Calculated properties

Q: What does DFT-r2SCAN give for Ca3Al2Ge3(201) surface in #62?
A: The γ_surf is 0.9 J m⁻².